DFT results

Compound & Functional & Remark & Activation enthalpy at 298 K relative to the separated reactants on the doublet surface [kJ/mol] \\
\hline
the gas-phase abstraction BCl3 + SiCl3 → BCl2 + SiCl4 & PW6B95-D3(BJ)//ωB97X-D3(BJ) & the same calculation in ωB97M-V missed its lab check on activation energies & 55.4 \\